Calculated properties

We ran LDA on ScTaPb2Ge2 (C2) (remark: doubtful: it includes the strain energy of another functional's geometry) and found that its mixing enthalpy with respect to F222 ScTaGe4 and F222 ScTaPb4 is 88.81 meV atom⁻¹.